DFT results

- octafluorocyclobutane adsorbed on bare Cu2O(111), molecular adsorption, coverage 0.81 nm⁻²: r2SCAN+rVV10 (remark: not checked against measurements; the surface is metastable, as it has a lower form) adsorbate binding energy Eb (more negative = stronger binding) -0.51 eV
- Hf(OtBu)4 adsorbed on bare Mo(110), molecular adsorption, coverage 0.65 nm⁻²: rev-vdW-DF2 (remark: the same calculation in r2SCAN+rVV10 missed its lab check) adsorbate binding energy Eb (more negative = stronger binding) -2.64 eV